{"formula": "antipolar orthorhombic (Pbca) HfO2 with La on 6.25% of the cation sites and F on 3.12% of the anion sites", "case": "stress-free, one quasi-random Hf30La2O62F2 cell", "xc": "r2SCAN+rVV10", "mean Bader net atomic charge on lanthanum [e]": 2.16, "mean Bader net atomic charge on hafnium [e]": 2.73, "mean Bader net atomic charge on oxygen [e]": -1.36, "mean Bader net atomic charge on fluorine [e]": -0.81}
{"formula": "La+V co-substituted ZrO₂ with the tetragonal P42/nmc structure (cation-site fractions: 6.25% La, 6.25% V)", "case": "0 GPa, Zr₂₈La₂V₂O₆₄ quasirandom supercell, single configuration", "xc": "r2SCAN+rVV10", "mean Bader net atomic charge on lanthanum [e]": 2.16, "mean Bader net atomic charge on zirconium [e]": 2.69, "mean Bader net atomic charge on vanadium [e]": 2.31, "mean Bader net atomic charge on oxygen [e]": -1.32}
{"formula": "La/Nb co-substituted ZrO₂ (monoclinic, P21/c) with cation fractions of 6.25% and 6.25%, respectively", "case": "epitaxially strained to the (001) plane of the polar phase at -2% biaxial strain, in its own lowest-energy orientation, single Zr₂₈La₂Nb₂O₆₄ SQS", "xc": "r2SCAN+rVV10", "mean Bader net atomic charge on lanthanum [e]": 2.14, "mean Bader net atomic charge on zirconium [e]": 2.68, "mean Bader net atomic charge on niobium [e]": 2.87, "mean Bader net atomic charge on oxygen [e]": -1.33}
{"formula": "ZrO₂ (polar orthorhombic, No. 29) doped with La and W on 6.25% and 3.12% of the cation sites respectively", "case": "0 GPa, Zr₂₉La₂WO₆₄ quasirandom supercell, single configuration", "xc": "r2SCAN+rVV10", "mean Bader net atomic charge on lanthanum [e]": 2.15, "mean Bader net atomic charge on zirconium [e]": 2.69, "mean Bader net atomic charge on tungsten [e]": 3.13, "mean Bader net atomic charge on oxygen [e]": -1.33}
{"formula": "antipolar orthorhombic (Pbca) HfO2 with La on 6.25% of the cation sites and compensating vacancies on 1.56% of the O sites, with the dopants filling adjacent cation planes in turn, normal to the polar phase's c axis", "case": "Hf₃₀La₂O₆₃ periodic cell, no epitaxial constraint, relaxed lattice", "xc": "r2SCAN+rVV10", "mean Bader net atomic charge on lanthanum [e]": 2.11, "mean Bader net atomic charge on hafnium [e]": 2.73, "mean Bader net atomic charge on oxygen [e]": -1.36}
{"formula": "dual cation-doped m-ZrO₂ (P21/c) with La on 6.25% and Y on 6.25% of cation sites and charge-compensating vacancies on 3.12% of O sites", "case": "0 GPa, Zr₂₈La₂Y₂O₆₂ quasirandom supercell, single configuration", "xc": "r2SCAN+rVV10", "mean Bader net atomic charge on lanthanum [e]": 2.15, "mean Bader net atomic charge on zirconium [e]": 2.67, "mean Bader net atomic charge on yttrium [e]": 2.24, "mean Bader net atomic charge on oxygen [e]": -1.35}
{"formula": "monoclinic (P21/c) ZrO2 with La on 12.5% of the cation sites and compensating vacancies on 3.12% of the O sites, with the dopants clustered on neighbouring sites", "case": "Zr₂₈La₄O₆₂ periodic cell, no epitaxial constraint, relaxed lattice", "xc": "r2SCAN+rVV10", "remark": "a more distorted form of the stress-free monoclinic phase is lower", "mean Bader net atomic charge on lanthanum [e]": 2.15, "mean Bader net atomic charge on zirconium [e]": 2.67, "mean Bader net atomic charge on oxygen [e]": -1.34}
{"formula": "monoclinic (P21/c) ZrO₂ supercell with 6.25 La atoms per 100 cation sites and 1.56 compensating vacancies per 100 O sites, with the dopants filling consecutive cation planes stacked along [001] of the polar phase", "case": "Zr₃₀La₂O₆₃ periodic cell, no epitaxial constraint, relaxed lattice", "xc": "r2SCAN+rVV10", "mean Bader net atomic charge on lanthanum [e]": 2.10, "mean Bader net atomic charge on zirconium [e]": 2.68, "mean Bader net atomic charge on oxygen [e]": -1.34}
{"formula": "Hf₀.₅Zr₀.₅O₂:La (6.25 cat%) in the monoclinic P21/c phase with compensating V_O on 1.56% of sites", "case": "epitaxially strained to the (111) plane of the polar phase at +3% biaxial strain, in its own lowest-energy orientation, single Hf₁₅Zr₁₅La₂O₆₃ SQS", "xc": "r2SCAN+rVV10", "mean Bader net atomic charge on lanthanum [e]": 2.14, "mean Bader net atomic charge on hafnium [e]": 2.72, "mean Bader net atomic charge on zirconium [e]": 2.67, "mean Bader net atomic charge on oxygen [e]": -1.35}
{"formula": "ZrO₂:La,Ti (antipolar Pbca, La = 12.5% of cations, Ti = 6.25% of cations, compensating V_O = 3.12% of O sites)", "case": "0 GPa, Zr₂₆La₄Ti₂O₆₂ quasirandom supercell, single configuration", "xc": "r2SCAN+rVV10", "mean Bader net atomic charge on lanthanum [e]": 2.15, "mean Bader net atomic charge on zirconium [e]": 2.68, "mean Bader net atomic charge on titanium [e]": 2.31, "mean Bader net atomic charge on oxygen [e]": -1.34}
{"formula": "HfO₂ (polar orthorhombic, No. 29) doped with La and Nb on 6.25% and 6.25% of the cation sites respectively", "case": "0 GPa, Hf₂₈La₂Nb₂O₆₄ quasirandom supercell, single configuration", "xc": "r2SCAN+rVV10", "mean Bader net atomic charge on lanthanum [e]": 2.15, "mean Bader net atomic charge on hafnium [e]": 2.73, "mean Bader net atomic charge on niobium [e]": 2.87, "mean Bader net atomic charge on oxygen [e]": -1.35}
{"formula": "La/W co-substituted HfO₂ (monoclinic, P21/c) with cation fractions of 12.5% and 6.25%, respectively", "case": "0 GPa, Hf₂₆La₄W₂O₆₄ quasirandom supercell, single configuration", "xc": "r2SCAN+rVV10", "remark": "the monoclinic phase is strongly distorted", "mean Bader net atomic charge on lanthanum [e]": 2.16, "mean Bader net atomic charge on hafnium [e]": 2.72, "mean Bader net atomic charge on tungsten [e]": 3.16, "mean Bader net atomic charge on oxygen [e]": -1.34}
{"formula": "Hf₀.₅Zr₀.₅O₂ (polar orthorhombic, No. 29) doped with La and Ta on 12.5% and 12.5% of the cation sites respectively", "case": "0 GPa, Hf₁₂Zr₁₂La₄Ta₄O₆₄ quasirandom supercell, single configuration", "xc": "r2SCAN+rVV10", "remark": "the polar phase is strongly distorted", "mean Bader net atomic charge on lanthanum [e]": 2.15, "mean Bader net atomic charge on hafnium [e]": 2.73, "mean Bader net atomic charge on zirconium [e]": 2.69, "mean Bader net atomic charge on tantalum [e]": 3.01, "mean Bader net atomic charge on oxygen [e]": -1.34}
{"formula": "tetragonal (P42/nmc) HfO2 with La on 12.5% of the cation sites and F on 6.25% of the anion sites", "case": "stress-free, one quasi-random Hf28La4O60F4 cell", "xc": "r2SCAN+rVV10", "remark": "the tetragonal cell is distorted, and is tetragonal only on average", "mean Bader net atomic charge on lanthanum [e]": 2.15, "mean Bader net atomic charge on hafnium [e]": 2.73, "mean Bader net atomic charge on oxygen [e]": -1.37, "mean Bader net atomic charge on fluorine [e]": -0.81}
{"formula": "P42/nmc tetragonal Hf₀.₇₅Zr₀.₂₅O₂, La on 6.25% of cation sites, compensating O vacancies on 1.56% of O sites", "case": "0 GPa, Hf₂₃Zr₇La₂O₆₃ quasirandom supercell, single configuration", "xc": "r2SCAN+rVV10", "remark": "the tetragonal cell is distorted, and is tetragonal only on average; the atoms moved further after the cell was relaxed, which leaves some stress", "mean Bader net atomic charge on lanthanum [e]": 2.15, "mean Bader net atomic charge on hafnium [e]": 2.73, "mean Bader net atomic charge on zirconium [e]": 2.70, "mean Bader net atomic charge on oxygen [e]": -1.36}
{"formula": "La–Ce co-doped polar o-phase ZrO₂ (Pca2_1) with La on 12.5% and Ce on 6.25% of cation sites, compensated by vacancies on 3.12% of O sites", "case": "0 GPa, Zr₂₆La₄Ce₂O₆₂ quasirandom supercell, single configuration", "xc": "r2SCAN+rVV10", "remark": "the polar phase is strongly distorted", "mean Bader net atomic charge on lanthanum [e]": 2.15, "mean Bader net atomic charge on zirconium [e]": 2.68, "mean Bader net atomic charge on cerium [e]": 2.40, "mean Bader net atomic charge on oxygen [e]": -1.34}